Relaxed structures from a DFT study of these cases:
- F on N's site with added H near the interface of SiO2 on the polar faces of GaN
- F on N's site near the interface of SiO2 on the polar faces of GaN

They can include metastable forms and reference structures, such as a clean host or a free molecule. Learned potentials proposed many of the starting structures, and made any amorphous part.

A periodic cell (FGa79H7N74O73Si33, charge +3), relaxed in r2SCAN:
267
Lattice="11.4786 0 0 -0.4415 11.4701 0 0.483 -0.349 25.1699" pbc="T T T"
N 2.305 8.851 0.431
N 8.459 7.202 0.507
N 4.595 11.115 0.592
N 9.386 4.184 0.708
N 3.22 5.739 0.711
N 0.122 6.486 0.701
N 5.409 8.016 0.672
N 1.892 0.463 0.845
N 1.018 3.47 0.841
N 6.247 4.886 0.757
N 10.713 9.565 0.816
N 7.726 10.357 0.842
N 10.323 1.184 0.895
N 7.196 1.926 0.891
N 4.109 2.727 0.966
Ga 8.016 5.434 1.229
Ga 1.881 7.071 1.234
Ga 10.258 7.739 1.21
Ga 4.071 9.353 1.187
Ga 3.721 0.883 1.316
Ga 11.135 4.745 1.322
Ga 4.991 6.215 1.339
Ga 7.194 8.555 1.285
Ga 1.033 10.093 1.29
Ga 6.756 0.109 1.35
Ga 8.983 2.42 1.393
Ga 2.766 4.004 1.419
Ga 0.569 1.704 1.475
Ga 5.879 3.182 1.5
Ga 9.459 10.889 1.471
N 1.898 7.051 3.245
N 10.262 7.783 3.227
N 4.091 9.322 3.217
N 6.75 0.118 3.334
N 3.68 0.894 3.331
N 11.162 4.727 3.306
N 8.064 5.499 3.276
N 4.973 6.269 3.302
N 7.18 8.544 3.265
N 1.024 10.073 3.274
N 0.588 1.679 3.413
N 8.959 2.424 3.371
N 5.868 3.185 3.439
N 2.771 3.981 3.373
N 9.419 10.841 3.412
Ga 1.914 0.376 3.937
Ga 9.402 4.217 3.877
Ga 6.287 5.001 3.892
Ga 3.207 5.779 3.925
Ga 0.125 6.529 3.868
Ga 8.516 7.297 3.857
Ga 5.407 8.059 3.895
Ga 2.349 8.821 3.907
Ga 10.75 9.546 3.918
Ga 7.635 10.32 3.94
Ga 4.543 11.081 3.934
Ga 10.3 1.16 3.992
Ga 7.201 1.887 3.963
Ga 4.078 2.676 3.976
Ga 1.004 3.471 3.97
N 1.899 0.381 5.917
N 7.196 1.904 5.923
N 0.997 3.459 5.926
N 9.392 4.223 5.892
N 6.295 5.014 5.906
N 3.228 5.763 5.902
N 0.126 6.525 5.872
N 8.512 7.305 5.885
N 5.421 8.048 5.9
N 2.351 8.829 5.893
N 10.75 9.555 5.894
N 7.633 10.319 5.924
N 4.546 11.093 5.93
N 10.299 1.152 5.963
N 4.092 2.701 5.976
Ga 8.073 5.514 6.195
Ga 5.894 3.211 6.445
Ga 6.754 0.123 6.546
Ga 3.651 0.89 6.529
Ga 0.601 1.666 6.546
Ga 8.957 2.426 6.494
Ga 2.747 3.998 6.524
Ga 11.163 4.742 6.49
Ga 1.905 7.046 6.488
Ga 10.285 7.797 6.509
Ga 7.172 8.554 6.545
Ga 9.416 10.81 6.521
Ga 4.973 6.282 6.552
Ga 4.106 9.316 6.563
Ga 1.017 10.079 6.552
N 8.979 2.436 8.44
N 6.089 3.269 8.436
N 1.911 7.053 8.433
N 6.757 0.148 8.527
N 3.613 0.874 8.513
N 0.623 1.666 8.532
N 2.629 4.051 8.496
N 11.099 4.745 8.454
N 4.976 6.261 8.548
N 10.243 7.787 8.484
N 7.172 8.539 8.533
N 9.426 10.788 8.492
F 7.999 5.487 8.648
N 4.125 9.319 8.556
N 1 10.066 8.553
H 5.324 2.648 8.687
Ga 10.306 1.122 9.021
Ga 0.15 6.537 9.019
Ga 7.301 1.885 9.173
Ga 3.524 2.607 9.227
Ga 0.881 3.473 9.212
Ga 9.5 4.077 9.196
Ga 3.157 5.801 9.208
Ga 5.434 8.036 9.24
Ga 2.335 8.796 9.159
Ga 10.746 9.543 9.228
Ga 7.661 10.352 9.172
Ga 4.544 11.126 9.162
Ga 1.857 0.33 9.264
Ga 8.554 7.503 9.295
Ga 5.992 4.93 9.398
N 10.214 1.18 10.895
N 0.207 6.521 10.877
N 3.95 2.754 10.998
N 7.119 1.948 11.094
N 9.331 4.207 11.067
N 3.208 5.761 11.125
N 2.359 8.797 11.107
N 7.728 10.352 11.116
N 4.522 11.15 11.137
N 0.864 3.431 11.233
N 8.49 7.267 11.186
N 1.915 0.405 11.307
N 6.177 4.933 11.299
N 5.463 8.045 11.251
N 10.77 9.478 11.269
Ga 4.105 9.342 11.539
Ga 6.794 0.141 11.73
Ga 8.914 2.4 11.713
Ga 11.094 4.861 11.656
Ga 10.351 7.59 11.739
Ga 9.52 10.904 11.713
Ga 3.737 1.019 11.839
Ga 0.405 1.554 11.768
Ga 5.71 3.077 11.8
Ga 7.996 5.45 11.785
Ga 1.873 7.011 11.817
Ga 2.672 4.024 11.863
Ga 7.235 8.626 11.933
Ga 4.872 6.287 12.031
Ga 1.079 10.028 11.956
O 10.584 6.068 13.058
O 10.968 0.357 13.188
O 4.868 2.035 13.223
H 1.643 6.912 13.319
H 2.697 3.929 13.376
O 6.651 -0.179 13.459
O 8.926 1.985 13.456
O 8.163 5.291 13.552
O 7.407 8.927 13.706
O 1.467 9.783 13.682
O 4.815 6.36 13.827
Si 9.828 0.934 14.291
Si 9.573 5.58 14.275
Si 7.078 10.349 14.442
O 8.52 11.104 14.73
Si 4.955 2.438 14.854
O 6.059 3.643 14.857
O 10.144 4.235 14.92
O 3.172 8.086 14.861
O 3.562 10.652 14.947
Si 2.396 9.506 14.967
Si 3.927 6.684 15.157
O 3.497 2.927 15.328
O 2.813 5.495 15.325
O 9.61 6.835 15.278
O 10.592 1.69 15.481
O 5.439 1.202 15.748
O 0.977 3.525 15.675
O 6.103 10.246 15.734
Si 10.894 3.224 15.948
Si 2.486 4.038 15.959
O 7.369 5.856 16.009
Si 4.733 11.084 16.002
Si 6.771 4.333 16.164
O 1.556 9.568 16.322
Si 8.508 6.962 16.455
O 4.775 6.818 16.557
O 7.897 3.311 16.695
O 8.192 8.542 16.651
O 10.514 9.87 16.846
O 5.598 4.465 17.275
O 10.337 3.389 17.466
O 2.623 4.114 17.535
Si 0.499 9.592 17.526
Si 9.039 9.66 17.496
O 4.204 10.815 17.495
O 8.13 10.987 17.668
Si 5.26 5.949 17.872
O 9.11 6.476 17.869
Si 8.807 3.217 18.051
O 0.527 8.16 18.298
O 0.907 10.793 18.549
O 6.6 6.44 18.678
O 8.575 1.828 18.814
Si 2.741 4.87 18.946
O 4.056 5.826 18.93
Si 4.877 -0.171 19.032
Si 8.016 0.323 18.983
O 9.393 9.204 19.015
O 6.424 0.274 19.114
O 8.337 4.37 19.093
Si 8.13 5.979 19.07
O 1.45 5.801 19.216
O 3.997 1.165 19.302
Si 0.991 7.304 19.599
O 2.908 3.663 19.98
O 4.039 10.045 20.005
Si 1.195 -0.134 20.079
O 2.268 8.052 20.247
O 1.639 1.409 20.294
Si 3.12 2.103 20.304
O 8.15 11.089 20.331
Si 9.431 10.112 20.369
O 8.594 6.628 20.463
O 10.7 11.099 20.516
O 11.232 7.153 20.655
Si 2.878 9.383 20.934
O 1.698 10.48 21.071
Si 9.769 7.376 21.293
O 9.456 8.956 21.488
O 3.942 2.2 21.695
O 5.37 0.05 22.3
O 3.259 8.943 22.467
Si 4.84 1.475 22.798
O 9.677 6.749 22.819
O 5.742 8.952 23.387
O 4.927 4.461 23.509
O 11.076 4.566 23.547
O 1.126 7.642 23.5
O 6.053 2.229 23.59
O 9.761 2.211 23.642
O 2.327 5.024 23.557
O 6.974 6.544 23.646
O 1.134 1.196 23.733
O 8.374 4.426 23.657
Ga 5.611 10.693 23.731
O 7.795 -0.251 23.811
O 4.273 6.905 23.791
O 8.313 8.618 23.848
Si 2.291 8.699 23.755
O 9.925 10.634 23.827
Ga 6.611 3.997 23.941
Ga 0.765 5.894 23.884
Si 8.531 7.03 23.921
O 1.625 10.188 23.883
O 3.725 0.998 23.958
Si 9.799 3.756 24.039
Ga 10.868 0.878 24.067
Si 3.777 5.375 24.07
Si 5.737 7.55 24.059
Si 2.32 0.269 24.243
Si 8.453 10.158 24.229
H 7.642 1.547 25.032
H 1.517 3.066 24.986
H 11.142 9.346 24.968
H 4.675 2.406 25.118

A periodic cell (FGa79H7N74O73Si33, charge +3), relaxed in r2SCAN:
267
Lattice="11.4786 0 0 -0.4415 11.4701 0 0.483 -0.349 25.1699" pbc="T T T"
N 2.298 8.853 0.427
N 8.452 7.2 0.509
N 4.59 11.116 0.591
N 9.375 4.184 0.713
N 3.213 5.742 0.707
N 0.114 6.487 0.699
N 5.403 8.016 0.671
N 1.882 0.464 0.841
N 1.007 3.471 0.836
N 6.239 4.886 0.756
N 10.705 9.565 0.814
N 7.717 10.358 0.844
N 10.312 1.187 0.9
N 7.188 1.927 0.895
N 4.1 2.728 0.962
Ga 8.005 5.434 1.235
Ga 1.874 7.073 1.231
Ga 10.251 7.739 1.21
Ga 4.065 9.353 1.183
Ga 3.713 0.883 1.31
Ga 11.125 4.747 1.32
Ga 4.984 6.215 1.34
Ga 7.187 8.554 1.284
Ga 1.025 10.093 1.286
Ga 6.75 0.111 1.355
Ga 8.971 2.421 1.403
Ga 2.756 4.006 1.411
Ga 0.561 1.706 1.473
Ga 5.869 3.183 1.503
Ga 9.452 10.889 1.47
N 1.889 7.054 3.24
N 10.252 7.782 3.227
N 4.085 9.323 3.212
N 6.745 0.123 3.343
N 3.671 0.892 3.321
N 11.149 4.729 3.303
N 8.05 5.496 3.285
N 4.968 6.268 3.304
N 7.175 8.544 3.264
N 1.016 10.073 3.269
N 0.579 1.68 3.411
N 8.943 2.424 3.386
N 5.854 3.184 3.44
N 2.758 3.985 3.362
N 9.414 10.841 3.412
Ga 1.907 0.376 3.932
Ga 9.393 4.219 3.883
Ga 6.273 4.995 3.908
Ga 3.198 5.78 3.92
Ga 0.117 6.529 3.866
Ga 8.508 7.294 3.859
Ga 5.4 8.06 3.891
Ga 2.342 8.823 3.902
Ga 10.745 9.544 3.916
Ga 7.631 10.319 3.937
Ga 4.534 11.082 3.929
Ga 10.292 1.16 3.991
Ga 7.181 1.895 3.981
Ga 4.06 2.676 3.969
Ga 0.995 3.474 3.964
N 1.892 0.38 5.908
N 4.057 2.699 5.949
N 0.983 3.464 5.915
N 9.382 4.223 5.901
N 6.276 4.996 5.931
N 3.22 5.771 5.892
N 0.119 6.523 5.87
N 8.506 7.295 5.887
N 5.418 8.051 5.894
N 2.347 8.834 5.887
N 10.747 9.552 5.893
N 7.634 10.315 5.923
N 4.544 11.094 5.924
N 10.288 1.153 5.965
N 7.167 1.915 5.96
Ga 8.055 5.505 6.206
Ga 6.751 0.115 6.532
Ga 3.643 0.889 6.53
Ga 0.601 1.672 6.533
Ga 8.944 2.428 6.484
Ga 5.835 3.197 6.489
Ga 2.728 4.008 6.522
Ga 11.156 4.742 6.497
Ga 4.962 6.289 6.549
Ga 1.898 7.052 6.481
Ga 10.281 7.794 6.508
Ga 7.169 8.547 6.538
Ga 9.416 10.807 6.517
Ga 4.102 9.319 6.556
Ga 1.015 10.084 6.553
N 8.983 2.441 8.438
N 1.904 7.072 8.424
N 6.781 0.091 8.523
N 3.645 0.907 8.501
N 0.64 1.675 8.513
N 5.672 3.373 8.473
N 2.642 4.061 8.484
N 11.113 4.734 8.459
N 4.963 6.311 8.54
N 10.252 7.79 8.483
N 7.183 8.511 8.53
N 4.127 9.334 8.548
N 9.436 10.787 8.493
N 1.015 10.096 8.551
F 8.019 5.487 8.653
Ga 10.365 1.112 9.013
Ga 0.155 6.533 9.014
H 5.986 2.627 9.086
Ga 3.852 2.731 9.07
Ga 1.915 0.383 9.242
Ga 0.949 3.466 9.203
Ga 9.521 4.08 9.211
Ga 3.146 5.81 9.185
Ga 5.429 8.058 9.238
Ga 2.336 8.811 9.15
Ga 10.773 9.546 9.226
Ga 7.692 10.282 9.176
Ga 4.533 11.138 9.151
Ga 7.539 1.626 9.282
Ga 8.569 7.478 9.294
Ga 5.962 4.998 9.417
N 10.215 1.186 10.889
N 3.981 2.762 10.945
N 0.219 6.524 10.873
N 7.141 1.941 11.101
N 9.347 4.209 11.079
N 3.223 5.769 11.106
N 2.367 8.802 11.098
N 7.735 10.354 11.12
N 4.529 11.158 11.128
N 0.88 3.43 11.225
N 8.505 7.269 11.19
N 1.922 0.411 11.29
N 6.197 4.949 11.307
N 5.471 8.057 11.252
N 10.783 9.482 11.265
Ga 4.108 9.351 11.536
Ga 8.944 2.42 11.746
Ga 11.122 4.862 11.656
Ga 10.367 7.593 11.739
Ga 9.532 10.904 11.713
Ga 6.783 0.123 11.755
Ga 3.735 1.05 11.776
Ga 0.423 1.561 11.751
Ga 5.698 3.093 11.79
Ga 2.707 4.006 11.818
Ga 8.012 5.458 11.795
Ga 1.888 7.012 11.807
Ga 7.244 8.62 11.939
Ga 1.094 10.038 11.947
Ga 4.873 6.298 12.032
O 10.603 6.069 13.059
O 10.968 0.357 13.18
O 4.897 2.04 13.207
H 2.745 3.934 13.336
H 1.662 6.917 13.31
O 8.917 1.968 13.473
O 6.217 11.273 13.477
O 8.185 5.282 13.559
O 7.423 8.915 13.712
O 1.479 9.785 13.674
O 4.827 6.375 13.827
Si 9.837 0.921 14.298
Si 9.597 5.575 14.277
Si 7.091 10.332 14.458
O 8.532 11.091 14.74
Si 4.973 2.435 14.84
O 6.073 3.644 14.855
O 10.168 4.226 14.914
O 3.166 8.08 14.869
O 3.575 10.642 14.947
Si 2.401 9.506 14.964
Si 3.932 6.683 15.157
O 3.514 2.92 15.315
O 2.826 5.487 15.314
O 9.63 6.827 15.284
O 10.605 1.681 15.482
O 5.455 1.197 15.734
O 0.995 3.51 15.676
O 6.112 10.235 15.746
Si 10.912 3.215 15.948
Si 2.504 4.029 15.95
O 7.38 5.856 16.008
Si 4.742 11.082 16.001
Si 6.783 4.332 16.163
O 1.556 9.577 16.316
Si 8.521 6.959 16.455
O 4.781 6.813 16.556
O 8.204 8.54 16.645
O 7.911 3.312 16.691
O 10.518 9.876 16.847
O 5.612 4.462 17.275
O 10.35 3.383 17.464
O 2.644 4.113 17.526
Si 0.504 9.598 17.524
Si 9.044 9.659 17.496
O 4.209 10.823 17.494
O 8.131 10.983 17.669
Si 5.269 5.945 17.871
O 9.12 6.476 17.872
Si 8.819 3.214 18.048
O 0.532 8.166 18.296
O 0.913 10.799 18.546
O 6.61 6.437 18.678
O 8.584 1.824 18.81
Si 2.749 4.87 18.938
O 4.066 5.823 18.93
Si 4.881 -0.168 19.032
Si 8.02 0.321 18.983
O 9.395 9.2 19.014
O 6.428 0.277 19.117
O 8.349 4.368 19.09
Si 8.139 5.977 19.07
O 1.458 5.804 19.201
O 3.999 1.167 19.304
Si 0.997 7.305 19.594
O 2.904 3.664 19.976
O 4.042 10.047 20.003
Si 1.198 -0.132 20.077
O 2.273 8.052 20.245
O 1.64 1.41 20.294
Si 3.12 2.105 20.303
O 8.152 11.085 20.331
Si 9.435 10.109 20.368
O 8.601 6.624 20.465
O 10.702 11.098 20.511
O 11.237 7.148 20.652
Si 2.88 9.384 20.932
O 1.699 10.48 21.067
Si 9.776 7.373 21.293
O 9.464 8.953 21.487
O 3.941 2.205 21.694
O 5.364 0.052 22.301
O 3.257 8.946 22.466
Si 4.834 1.477 22.799
O 9.679 6.748 22.822
O 5.742 8.954 23.387
O 4.921 4.464 23.506
O 1.121 7.643 23.496
O 6.046 2.23 23.593
O 9.749 2.212 23.645
O 11.071 4.563 23.555
O 2.322 5.027 23.554
O 6.97 6.546 23.644
O 1.123 1.197 23.732
O 8.368 4.43 23.658
Ga 5.607 10.695 23.731
O 7.791 -0.25 23.811
O 4.27 6.907 23.788
O 8.314 8.617 23.849
Si 2.285 8.701 23.752
O 9.919 10.635 23.831
Ga 6.605 3.998 23.942
Ga 0.759 5.895 23.883
Si 8.529 7.029 23.92
O 1.617 10.189 23.879
O 3.715 0.999 23.955
Si 9.79 3.756 24.043
Ga 10.857 0.881 24.071
Si 3.772 5.379 24.067
Si 5.733 7.551 24.057
Si 2.31 0.27 24.239
Si 8.447 10.158 24.23
H 7.636 1.549 25.037
H 1.503 3.066 24.981
H 11.133 9.345 24.967
H 4.673 2.408 25.115

A periodic cell (FGa79H7N74O73Si33, net moment 1 μB), relaxed in r2SCAN:
267
Lattice="11.4786 0 0 -0.4415 11.4701 0 0.483 -0.349 25.1699" pbc="T T T"
N 2.293 8.832 0.413
N 8.45 7.19 0.484
N 5.4 7.998 0.647
N 4.583 11.094 0.578
N 9.378 4.163 0.663
N 6.241 4.867 0.72
N 3.213 5.716 0.68
N 0.115 6.466 0.664
N 1.881 0.441 0.828
N 1.016 3.443 0.808
N 10.701 9.544 0.791
N 7.711 10.344 0.814
N 10.316 1.162 0.864
N 7.181 1.903 0.851
N 4.099 2.703 0.941
Ga 8.01 5.416 1.224
Ga 1.871 7.043 1.235
Ga 10.252 7.716 1.209
Ga 4.061 9.33 1.192
Ga 3.709 0.864 1.33
Ga 11.134 4.721 1.298
Ga 4.983 6.194 1.33
Ga 7.181 8.54 1.285
Ga 1.017 10.069 1.295
Ga 6.744 0.094 1.36
Ga 8.965 2.394 1.368
Ga 2.76 3.98 1.414
Ga 0.557 1.685 1.471
Ga 5.87 3.162 1.483
Ga 9.447 10.866 1.462
N 8.057 5.469 3.225
N 1.882 7.016 3.223
N 10.249 7.748 3.196
N 7.163 8.524 3.236
N 4.073 9.295 3.194
N 6.733 0.099 3.32
N 3.664 0.87 3.317
N 8.937 2.378 3.316
N 11.17 4.698 3.252
N 4.959 6.244 3.271
N 1.003 10.04 3.259
N 0.571 1.65 3.391
N 5.857 3.162 3.4
N 2.769 3.95 3.351
N 9.403 10.807 3.385
Ga 9.408 4.17 3.829
Ga 1.896 0.344 3.942
Ga 6.277 4.977 3.894
Ga 3.199 5.747 3.936
Ga 0.104 6.494 3.88
Ga 8.498 7.27 3.855
Ga 5.394 8.031 3.901
Ga 2.332 8.783 3.908
Ga 10.724 9.503 3.927
Ga 7.616 10.295 3.949
Ga 4.527 11.053 3.94
Ga 10.277 1.128 3.986
Ga 7.181 1.876 3.977
Ga 4.082 2.653 3.992
Ga 1.001 3.443 3.968
N 9.425 4.147 5.757
N 8.479 7.275 5.826
N 1.875 0.333 5.895
N 10.274 1.107 5.931
N 7.166 1.9 5.92
N 1.006 3.418 5.902
N 6.285 4.999 5.852
N 3.217 5.723 5.888
N 0.093 6.483 5.862
N 5.4 8.026 5.873
N 2.327 8.778 5.868
N 10.706 9.495 5.881
N 7.604 10.298 5.905
N 4.526 11.061 5.903
N 4.1 2.667 5.966
Ga 8.097 5.449 6.159
Ga 3.631 0.855 6.53
Ga 0.576 1.627 6.537
Ga 8.946 2.404 6.49
Ga 5.885 3.228 6.529
Ga 2.752 3.951 6.55
Ga 11.149 4.683 6.493
Ga 1.879 6.992 6.505
Ga 0.978 10.018 6.542
Ga 9.387 10.77 6.531
Ga 6.729 0.111 6.56
Ga 4.968 6.258 6.578
Ga 10.222 7.737 6.562
Ga 7.152 8.525 6.569
Ga 4.081 9.284 6.56
F 8.568 5.198 7.973
N 8.938 2.38 8.423
N 11.166 4.654 8.449
N 1.87 6.976 8.432
N 6.708 0.167 8.513
N 3.557 0.797 8.477
N 0.575 1.617 8.488
N 6.158 3.469 8.47
N 2.697 3.951 8.503
N 4.921 6.272 8.533
N 10.103 7.683 8.524
N 7.118 8.589 8.525
N 4.06 9.305 8.526
N 0.922 9.969 8.5
N 9.389 10.749 8.482
H 5.236 3.542 8.897
Ga 10.255 1.084 9.013
Ga 0.086 6.483 9.017
Ga 2.283 8.736 9.131
Ga 1.782 0.249 9.206
Ga 7.184 1.947 9.154
Ga 0.933 3.402 9.199
Ga 9.52 4.02 9.174
Ga 3.187 5.731 9.21
Ga 5.387 8.041 9.211
Ga 10.653 9.437 9.214
Ga 7.616 10.341 9.175
Ga 4.506 11.102 9.16
Ga 3.614 2.489 9.254
Ga 8.269 7.202 9.345
Ga 6.453 5.355 9.402
N 10.169 1.165 10.886
N 0.176 6.494 10.882
N 3.927 2.663 11.042
N 7.096 1.95 11.072
N 9.31 4.207 11.053
N 3.187 5.718 11.13
N 2.329 8.757 11.071
N 7.687 10.358 11.122
N 4.492 11.128 11.114
N 1.793 0.316 11.156
N 0.858 3.386 11.207
N 5.436 8.034 11.248
N 8.479 7.284 11.337
N 10.738 9.451 11.255
N 6.166 4.951 11.37
Ga 4.073 9.328 11.498
Ga 11.082 4.816 11.638
Ga 6.732 0.156 11.703
Ga 0.39 1.511 11.705
Ga 8.877 2.396 11.686
Ga 10.319 7.58 11.719
Ga 9.492 10.883 11.684
Ga 5.696 3.117 11.765
Ga 1.858 6.973 11.794
Ga 2.672 3.957 11.855
Ga 7.974 5.451 11.863
Ga 1.054 10.004 11.899
Ga 3.608 0.932 11.998
Ga 4.862 6.257 12.023
Ga 7.213 8.633 11.952
O 10.668 5.968 13.105
O 10.949 0.335 13.183
O 5.081 2.236 13.287
H 1.673 6.949 13.308
H 2.617 3.956 13.377
O 6.666 -0.079 13.463
O 9 2.073 13.46
O 8.235 5.222 13.631
O 1.516 9.775 13.639
O 7.364 8.997 13.732
O 4.772 6.416 13.841
Si 9.849 0.97 14.274
Si 9.643 5.559 14.312
Si 7.069 10.431 14.433
O 8.507 11.177 14.77
Si 5.048 2.549 14.873
O 6.114 3.769 15.011
O 3.172 8.132 14.982
Si 2.406 9.557 14.952
O 3.568 10.702 14.984
O 10.189 4.288 15.116
Si 3.922 6.715 15.183
O 9.644 6.87 15.274
O 3.572 3.005 15.359
O 2.785 5.548 15.379
O 10.625 1.697 15.494
O 5.463 1.282 15.784
O 1.034 3.496 15.794
O 6.116 10.326 15.751
Si 10.945 3.201 16.028
Si 2.535 4.068 15.987
Si 4.748 11.166 16
O 7.412 5.92 16.108
Si 6.844 4.393 16.291
O 1.528 9.668 16.295
Si 8.573 7.018 16.468
O 4.794 6.796 16.592
O 8.231 8.595 16.675
O 7.976 3.359 16.789
O 10.513 9.971 16.886
O 5.714 4.501 17.454
Si 0.51 9.669 17.518
Si 9.04 9.73 17.52
O 4.238 10.882 17.509
O 10.415 3.312 17.574
O 2.733 4.162 17.568
O 8.124 11.05 17.73
Si 5.31 6.002 17.934
O 9.174 6.552 17.9
Si 8.875 3.246 18.138
O 0.538 8.229 18.289
O 0.938 10.848 18.564
O 6.65 6.532 18.737
O 8.581 1.88 18.935
Si 4.884 -0.108 19.038
Si 2.796 4.933 18.966
O 4.107 5.895 19.006
O 9.398 9.257 19.038
Si 8.019 0.372 19.053
O 8.427 4.445 19.146
Si 8.183 6.052 19.09
O 6.428 0.333 19.189
O 1.491 5.865 19.19
O 3.998 1.23 19.296
Si 1.012 7.36 19.577
O 2.916 3.73 20.023
O 4.033 10.109 20.012
Si 1.21 -0.075 20.086
O 2.276 8.119 20.233
O 1.648 1.469 20.298
Si 3.13 2.162 20.309
Si 9.455 10.156 20.392
O 8.155 11.11 20.39
O 8.626 6.702 20.49
O 10.709 11.169 20.509
O 11.265 7.178 20.644
Si 2.882 9.438 20.944
O 1.702 10.538 21.088
Si 9.817 7.417 21.313
O 9.541 9.002 21.508
O 3.958 2.214 21.695
O 5.364 0.036 22.3
O 3.26 8.966 22.465
Si 4.837 1.462 22.796
O 9.709 6.771 22.829
O 5.737 8.937 23.363
O 4.93 4.459 23.47
O 11.069 4.558 23.5
O 2.329 5.012 23.517
O 1.144 7.62 23.455
O 6.048 2.219 23.577
O 9.777 2.2 23.586
O 8.37 4.4 23.599
O 6.98 6.54 23.62
O 1.13 1.17 23.698
Ga 5.594 10.674 23.744
O 7.78 -0.265 23.773
O 4.271 6.892 23.762
O 8.305 8.617 23.808
Si 2.291 8.686 23.754
O 9.907 10.63 23.795
O 3.708 0.981 23.934
Ga 6.609 3.99 23.935
Ga 0.765 5.876 23.871
Si 8.534 7.034 23.913
O 1.606 10.168 23.868
Si 9.795 3.743 24.005
Si 3.775 5.361 24.049
Si 5.735 7.537 24.044
Ga 10.864 0.867 24.059
Si 2.308 0.247 24.235
Si 8.439 10.153 24.212
H 11.135 9.324 24.945
H 7.615 1.513 24.995
H 1.524 3.029 24.955
H 4.66 2.376 25.096
